DFT results

Within DFT (r2SCAN), a (100)-oriented film of YMnSiN (about 7 Å thick (on the ordered crystal's own axes)) is found to have a density of states within about 0.2 eV of the Fermi level of 0.302 states/eV per atom, a spin polarisation near the Fermi level of -3.27 % and a largest spin moment on one atom of 3.155 μB. Within HISS, the (110) facet of Ti$_2$NiAu [No. 99] (6.7 Å film) is found to have a density of states within about 0.2 eV of the Fermi level of 0.483 states/eV per atom. The (001) facet of Au$_3$InGaSb [No. 11] (8.1 Å film) was studied in DFT-LDA, where its density of states within about 0.2 eV of the Fermi level equals 0.356 states/eV per atom. Within DFT (PBEsol), Fe2Pt3 [Fdd2] is found to have a density of states within about 0.2 eV of the Fermi level of 0.794 states/eV per atom, a spin polarisation near the Fermi level of -54.88 % and a largest spin moment on one atom of 3.019 μB.